crystal  system  method  remark  E$_{TS}$ relative to the separated reactants [eV]  ΔE‡ (from the adsorbed state) [eV]  E$_{TS}$(inhibited) − E$_{TS}$(uninhibited), each at its best site [eV]
clean Pt(111)  reaction MoO2Cl2 → MoO2Cl* + Cl* at a full inhibitor layer of 3-hexyne (bound by hexyne → C6H9* + ½ H2; 3.0 per nm²), 1.67 nm² surface unit cell  rev-vdW-DF2//r²SCAN+rVV10  not checked against measurements; an unconfirmed saddle  1.64  2.27  2.73